{"compound": "clean Ta(110) single-crystal surface", "system": "ordered monolayer of the thiol C12H23F3S (R-SH → RS* + ½ H2, R = 12,12,12-trifluorododecyl), 3.26 molecules per square nanometre, with 1 in the computational cell", "method": "rev-vdW-DF2", "remark": "this kind of calculation missed its lab check; such tilts were far too large", "tail-group tilt (from surface normal) [deg]": 54}
{"compound": "baddeleyite-type HfO2", "system": "nearest-neighbor V_O–C_O pair, on O bonded to 4 Hf at 2.20 Å on average and O bonded to 3 Hf at 2.08 Å on average, magnetization 1 μB per cell at charge +1 and 0 μB per cell at charge 0", "method": "HSE06", "remark": "one charge is never the lowest (negative U)", "E(0/+) - E_VBM [eV]": 2.31, "E_CBM - E(0/+) [eV]": 3.41}
{"compound": "HCOOH(a) → HCO(a) + OH(a) on Mo(321) precovered with 3.6 × 10¹⁴ N(CH3)2/cm²", "system": "slab area 1.11 × 10⁻¹⁴ cm² per cell", "method": "rev-vdW-DF2", "remark": "not checked against measurements", "reaction energy with each species adsorbed separately [eV]": -1.67}
{"compound": "HfZrO4", "space_group": "#7", "system": "nearest-neighbor V_O–V_O pair, on the O site with 2 Hf + 2 Zr neighbours at a mean 2.19 Å and the O site with 2 Hf + 2 Zr neighbours at a mean 2.19 Å, net spin 1 μB at charge +1 and 0 μB at charge 0, metastable configuration at charge +1", "method": "HSE06 + one-dimensional multiphonon theory", "remark": "other routes probably dominate; such values missed their lab check badly, and real capture can be far faster", "electron capture cross-section σn at 300 K via direct multiphonon emission, defect charge q = +1 before capture [cm²]": 1.1e-16, "electron capture cross-section σn at 150 K via direct multiphonon emission, defect charge q = +1 before capture [cm²]": 5.7e-17, "electron capture cross-section σn at 450 K via direct multiphonon emission, defect charge q = +1 before capture [cm²]": 2.4e-16, "electron trapping coefficient at 300 K via direct multiphonon emission, trap charge state +1 prior to capture [cm³/s]": 9.4e-10, "local Arrhenius activation energy of the electron-capture cross-section σn at about 300 K, trap charge +1 before capture [eV]": 0.04}
{"compound": "β-Si3N4(10-10) with 4.5 NH2 and 4.5 NH per nm², after adsorbing 6.0 HCl per nm²", "system": "1.32 nm² cell", "method": "r2SCAN+rVV10", "initial mean Bader charge on lifted surface N with 2 bonds to added H [e]": -1.57, "average Bader atomic charge after the modification, for lifted surface N bonded to 2 of the added H [e]": -1.14}
{"compound": "surface reaction ZrF4* + SiI3* → ZrF3* + SiFI3* on the Si-terminated ZrSi2(021) surface (axes c < a < b)", "method": "r2SCAN+rVV10//rev-vdW-DF2", "remark": "this method puts whole depositions too far uphill", "reaction energy with each species adsorbed separately [eV]": 1.00}
{"compound": "single-layer α-In2Se3-structured Ga2SSe2 with atomic planes Se/Ga/S/Ga/Se from the bottom up", "system": "in a form with both metals fourfold, on the polar form's lattice", "method": "r2SCAN+rVV10", "remark": "not checked against measurements", "E − E_polar [meV per 5-atom cell]": 20.71}
{"compound": "O interstitial defect near the Al2O3–GaN(0001) interface", "system": "3.2 Å into the GaN from interface 1, the Ga face, (0001), of GaN against Al2O3, bonded to 4 Ga at charge +2, bonded to 2 Ga + 1 N at charge 0", "method": "r2SCAN", "remark": "one site in one model; a metastable level in HSE06; includes a wider rearrangement of the stack; the defect moves or rebonds away from this site; the same calculation in HSE06 missed its lab check", "+2/+1 trap level above the GaN valence band edge [eV]": 0.79, "+1/0 trap level above the GaN valence band edge [eV]": 0.59}